With DFT-r2SCAN, we obtain for Cd1 Mo1 Ta2 (P4/mmm) (in the unit cell of CdZr2Mo) a mean nearest-neighbour distance of 2.911 Å and an average nearest-neighbor distance at the 9-coordinate Ta site of 2.978 Å. Calculations on Bi1 F6 N1 S2 (Cmmm) (shear strain of +1.5% between the [100] and [010] directions) with HSE06+D3 yield a mean nearest-neighbour distance of 1.840 Å, a distance from fluorine to the closest atom in its first coordination shell of 1.990 Å and a longest center-to-vertex distance in the F coordination polyhedron of 2.004 Å. With DFT-r2SCAN, we obtain for rocksalt NbN (in the unit cell of HfN) a mean nearest-neighbour distance of 2.263 Å and an average nearest-neighbor distance at the 6-coordinate Nb site of 2.263 Å. With DFT-r2SCAN, we obtain for Mo1 O8 V2 (Cmm2) ((010) in-plane biaxial strain of +2%, no out-of-plane cell relaxation) a mean nearest-neighbour distance of 1.738 Å, a distance from vanadium to the closest atom in its first coordination shell of 1.596 Å and a longest center-to-vertex distance in the V coordination polyhedron of 1.991 Å. With DFT-r2SCAN, we obtain for Al6 Cu4 Ir1 Ni1 (P4mm) (in the unit cell of Ru4IrNiAl6) a mean nearest-neighbour distance of 2.556 Å and an average distance from the Cu site to its first coordination shell of 2.682 Å. With DFT-r2SCAN, we obtain for Cd4 Mg3 S2 Te6 Zn1 (Cm) (shear strain of +1.5% between the [010] and [100] directions) a mean nearest-neighbour distance of 2.670 Å, a distance from magnesium to the closest atom in its first coordination shell of 2.607 Å and a longest center-to-vertex distance in the Mg coordination polyhedron of 2.824 Å. With DFT-r2SCAN, we obtain for ferberite (FeWO4) (P2/c) ((001) in-plane biaxial strain of +2.25%, no out-of-plane cell relaxation) a mean nearest-neighbour distance of 1.905 Å, a distance from oxygen to the closest atom in its first coordination shell of 1.820 Å and a longest center-to-vertex distance in the O coordination polyhedron of 2.148 Å. Calculations on MgZnLa2Ge2 (Immm) (on the lattice of MgZnLa2Sn2) with DFT-r2SCAN yield a mean nearest-neighbour distance of 3.143 Å and an average nearest-neighbor distance at the 9-coordinate Ge site of 3.191 Å. Calculations on scheelite-type LuVO4 (I4_1/a) ((001) in-plane biaxial strain of +1.6%, no out-of-plane cell relaxation) with DFT-HSE06 yield a mean nearest-neighbour distance of 1.828 Å, a distance from lutetium to the closest atom in its first coordination shell of 2.365 Å and a longest center-to-vertex distance in the Lu coordination polyhedron of 2.372 Å. With DFT-r2SCAN, we obtain for Sc2BiSbO6 (R3) (remark: doubtful) a mean nearest-neighbour distance of 2.044 Å and a c of 14.76 Å. With DFT-PBEsol, we obtain for In2 La1 Pd1 Pt1 (P4/nmm) (shear strain of +2.25% between the [110] and [001] directions) (remark: doubtful) a mean nearest-neighbour distance of 2.782 Å, a distance from platinum to the closest atom in its first coordination shell of 2.665 Å and a longest center-to-vertex distance in the Pt coordination polyhedron of 2.803 Å. With DFT-r2SCAN, we obtain for As1 Rh1 S1 (Pmn2_1) (in the unit cell of CoAsS) a mean nearest-neighbour distance of 2.231 Å and an average nearest-neighbor distance at the 6-coordinate Rh site of 2.314 Å. Calculations on Mo1 Se4 Te4 W3 (Pm) ((001) in-plane biaxial strain of +3%, no out-of-plane cell relaxation) with r²SCAN+D3(BJ) yield a mean nearest-neighbour distance of 2.642 Å, a distance from tungsten to the closest atom in its first coordination shell of 2.515 Å and a longest center-to-vertex distance in the W coordination polyhedron of 2.976 Å. Calculations on Ga3 Pt4 Y2 Zn1 (P-4m2) (-3.6% [110] uniaxial strain, lateral dimensions fixed) with DFT-r2SCAN yield a mean nearest-neighbour distance of 2.579 Å, a distance from yttrium to the closest atom in its first coordination shell of 2.994 Å and a longest center-to-vertex distance in the Y coordination polyhedron of 3.425 Å. Calculations on Nb2 O5 (C2/m) (shear strain of +1.5% between the [001] and [010] directions) with DFT-HSE06 yield a mean nearest-neighbour distance of 1.843 Å, a distance from oxygen to the closest atom in its first coordination shell of 1.805 Å and a longest center-to-vertex distance in the O coordination polyhedron of 1.898 Å. With DFT-r2SCAN, we obtain for Co1 Cu6 Pt1 (P-6m2) (in the unit cell of CoPtNi6) a mean nearest-neighbour distance of 2.489 Å and an average nearest-neighbor distance at the 12-coordinate Cu site of 2.515 Å.